Formula	Space group	Theory	Plasma frequency [eV]	Rms Fermi velocity [×10⁵ m/s]	Resistivity times mean free path [×10⁻¹⁶ Ω m²]	Lowest plasma frequency [eV]	Highest plasma frequency [eV]	Resistivity times mean free path along best axis [×10⁻¹⁶ Ω m²]
Cs$_{3}$Ce$_{3}$MnS$_{8}$	R$\bar{3}$m	r²SCAN+rVV10	0.14	0.14	375	0.02	0.18	254
BaSrPdIn	R3m	r²SCAN+rVV10	3.30	4.41	22.1	2.77	3.53	19.4
Cs2VI5Cl	Cm	r²SCAN+U+rVV10	0.33	0.94	493	0.27	0.39	417
Zr$_{2}$Pd$_{9}$In	I4mm	DFT-r2SCAN	3.10	3.73	23.0	2.84	3.22	19.5